First-principles data

When TiWAl₂Sn₂ (space group Cc) is calculated with PET-OMAD-S (machine-learned potential), the Debye temperature (elastic) is 305.4 K.

When TiMoN (space group P3m1) is calculated with DFT (PBEsol), the Debye temperature (elastic) is 616.7 K.

When YTh (space group P4/mmm) is calculated with PET-MAD-S 1.6 (machine-learned potential), the Debye temperature (elastic) is 170.0 K.

When ordered Ga₀.₄Al₀.₆P₀.₈As₀.₂ (space group R3m) is calculated with PET-OMAD-S (machine-learned potential), the Debye temperature (elastic) is 427.2 K.

When Mo2ZrTiO8 (space group C222) is calculated with PET-OMat-S (machine-learned potential), the Debye temperature (elastic) is 414.9 K.

We ran DFT-LDA on Ba2SrCaTi4O12 (space group I4/mmm) and found that its Debye temperature (elastic) is 661.0 K.

When TaNb₂CN₂ (space group Immm) is calculated with DFT-LDA, the Debye temperature (elastic) is 594.8 K.

When Co₃Ag (space group Pm3̄m) is calculated with EAM (force field), the Debye temperature (elastic) is 343.3 K.

When ordered Al₀.₅Ga₀.₅P₀.₅Sb₀.₅ (space group Pm) is calculated with r2SCAN meta-GGA, the Debye temperature (elastic) is 346.8 K.

We ran DFT (PBEsol) on In₂ScAlO₆ (space group R3) and found that its Debye temperature (elastic) is 540.4 K.

When LaLu3N4 (space group Pm-3m) is calculated with PET-OMat-S+D3(BJ) (machine-learned potential), the Debye temperature (elastic) is 455.9 K.

When ordered Sn₀.₅Si₀.₃₇₅Ge₀.₁₂₅ (space group Cm) is calculated with DFT (PBE) (remark: doubtful), the Debye temperature (elastic) is 291.1 K.

When ordered Ta₀.₅Nb₀.₅C (space group Pm) is calculated with MACE-MPA-0 (machine-learned potential), the Debye temperature (elastic) is 411.3 K.

When NiCuAl (space group P3m1) is calculated with DFT (PBE), the Debye temperature (elastic) is 403.4 K.

We ran DFT (PBE) on ordered Zn₀.₂₅Cd₀.₇₅O (space group P4̄3m) and found that its Debye temperature (elastic) is 253.3 K.

When Na₂BaCdSb₂ (space group Pmc2₁) is calculated with SevenNet-l3i5 (machine-learned potential), the Debye temperature (elastic) is 131.2 K.

When BaSrHf2O6 (space group Cmmm) is calculated with SevenNet-0+D3(BJ) (machine-learned potential), the Debye temperature (elastic) is 482.8 K.

When CoPd₂Ni (space group Cmmm) is calculated with EAM (force field), the Debye temperature (elastic) is 329.7 K.

We ran GFN1-xTB (tight binding) on ordered In₀.₅Ga₀.₅N (space group Cm) and found that its Debye temperature (elastic) is 342.5 K.

When Y2PN (space group P4/mmm) is calculated with DFT-LDA, the Debye temperature (elastic) is 515.2 K.

When ordered Na₀.₇₅Li₀.₂₅GaS₂ (space group P4̄) is calculated with PET-MAD-S 1.6 (machine-learned potential), the Debye temperature (elastic) is 247.4 K.

We ran PET-OMat-S+D3(BJ) (machine-learned potential) on ordered MgSn₀.₅Ge₀.₅N₂ (space group Pc) and found that its Debye temperature (elastic) is 536.8 K.

When Be3B2O6 (space group P42/mnm) is calculated with MACE-MPA-0 (machine-learned potential), the Debye temperature (elastic) is 1021 K.

When ordered HfSn₀.₅Si₀.₅O₄ (space group P1̄) is calculated with MACE-MPA-0 (machine-learned potential), the Debye temperature (elastic) is 509.2 K.

We ran MACE-MPA-0 (machine-learned potential) on Sb3Al3P2As4 (space group Cm) and found that its Debye temperature (elastic) is 247.2 K.

We ran MACE-MPA-0 (machine-learned potential) on LiNa₂AgO₂ (space group C2/c) and found that its Debye temperature (elastic) is 233.2 K.

When TiSiC₂ (space group P6₃mc) is calculated with DFT (PBE), the Debye temperature (elastic) is 687.0 K.

When In3Ga2As5 (space group Cm) is calculated with PET-OMAD-S (machine-learned potential), the Debye temperature (elastic) is 253.8 K.

When TiV₂TaO₈ (space group Pm) is calculated with MACE-MPA-0 (machine-learned potential), the Debye temperature (elastic) is 421.9 K.

We ran DFT (PBEsol) on ordered In₀.₇₅Ga₀.₂₅Sb (space group P4̄3m) (remark: doubtful: the k-mesh, or the interpolation on it, may be too coarse) and found that its Debye temperature (elastic) is 168.1 K.

We ran PET-OMAD-S (machine-learned potential) on ordered Sc₀.₂₅In₀.₇₅N (space group Pm3̄m) and found that its Debye temperature (elastic) is 542.5 K.

We ran MACE-MPA-0 (machine-learned potential) on ordered Mg₀.₅Zn₀.₅Si₀.₅Ge₀.₅O₃ (space group R3) and found that its Debye temperature (elastic) is 643.7 K.